Computed values

Task: estimate the ωB97X-D3(BJ) result for Cu(Me-amd)(g) + H(g) → Cu(CH3NC(CH3)NCH2)(g) + H2(g) (Me-amd: N,N'-dimethylacetamidinate).
Answer: entropy change of the reaction at 298 K and 1 bar 6.3 J/(mol K) and ΔZPE of reaction -5.3 kJ/mol

Task: estimate the ωB97X-D3(BJ) result for the bimolecular gas-phase abstraction step GeH3 + RuOF4 → GeH3F + RuOF3.
Answer: entropy change of the reaction at 298 K and 1 bar 35.2 J/(mol K) and ΔZPE of reaction 2.7 kJ/mol

Q: What does PBE0-D3(BJ) give for the gas-phase reaction Ni(PF3)4 → Ni(PF3)3 + PF3 (remark: this method missed its lab check)?
A: The entropy change of the reaction at 298 K and 1 bar is 200 J/(mol K).

Q: What does ωB97X-D3(BJ) give for the bimolecular gas-phase exchange RhCl3 + GeH4 → RhHCl2 + GeH3Cl (remark: a ground state's spin is unsure)?
A: The entropy change of the reaction at 298 K and 1 bar is 31.2 J/(mol K) and the ΔZPE of reaction is 0.0 kJ/mol.

Q: What does ωB97X-D3(BJ) give for the gas-phase abstraction Ni(Me-amd)2 + CH3 → Ni(CH3NC(CH2)NCH3)(Me-amd) + CH4 (Me-amd: N,N'-dimethylacetamidinate)?
A: The entropy change of the reaction at 298 K and 1 bar is 3.6 J/(mol K) and the ΔZPE of reaction is 2.6 kJ/mol.

Q: What does ωB97X-D3(BJ) give for the gas-phase ligand exchange Ru(CH2CHCH2)2(cod) + Al(CH3)3 → Ru(CH2CHCH2)(CH3)(cod) + Al(CH2CHCH2)(CH3)2 (cod: 1,5-cyclooctadiene)?
A: The entropy change of the reaction at 298 K and 1 bar is 33.8 J/(mol K) and the ΔZPE of reaction is -4.6 kJ/mol.

Task: estimate the ωB97X-D3(BJ) result for the gas-phase ligand exchange SiF4 + Si(CH3)3(N(CH3)2) → SiF3N(CH3)2 + SiF(CH3)3.
Answer: entropy change of the reaction at 298 K and 1 bar 12.3 J/(mol K) and ΔZPE of reaction 0.3 kJ/mol

Task: estimate the PBE0-D3(BJ) result for the gas-phase reaction MoBr4 + NH3 → MoBr3(NH2) + HBr (remark: not checked against measurements).
Answer: entropy change of the reaction at 298 K and 1 bar 17 J/(mol K)

Task: estimate the ωB97X-D3(BJ) result for the gas-phase ligand exchange NiCl2 + Si(CH3)3(N(CH3)2) → Ni(N(CH3)2)Cl + SiCl(CH3)3.
Answer: entropy change of the reaction at 298 K and 1 bar 12.6 J/(mol K) and ΔZPE of reaction -1.9 kJ/mol

Task: estimate the ωB97X-D3(BJ) result for the bimolecular gas-phase exchange TiHF3 + AlH3 → TiH2F2 + AlH2F.
Answer: entropy change of the reaction at 298 K and 1 bar 16.9 J/(mol K) and ΔZPE of reaction 0.5 kJ/mol

Q: What does ωB97X-D3(BJ) give for the gas-phase reaction Rh(Me-amd)(CO)2 + HBr → RhH(Me-amd)Br(CO)2 (Me-amd: N,N'-dimethylacetamidinate) (remark: the path may end in a higher isomer of the product)?
A: The entropy change of the reaction at 298 K and 1 bar is -159.9 J/(mol K) and the ΔZPE of reaction is 11.4 kJ/mol.

Task: estimate the ωB97X-D3(BJ) result for the gas-phase oxidative addition Ir(EtCp)(CO) + SiH2Cl2 → IrH(SiHCl2)(EtCp)(CO).
Answer: entropy change of the reaction at 298 K and 1 bar -201.8 J/(mol K) and ΔZPE of reaction 8.0 kJ/mol